Simulation summary

| Formula | Theory | Smallest bond length between I of the adsorbate and Sc of the surface [angstrom] | I–H bond distance in the adsorbate [angstrom] |
|---|---|---|---|
| adsorbed HI on Al/Sc-terminated Al3Sc(111) | rev-vdW-DF2 | 3.03 | 1.67 |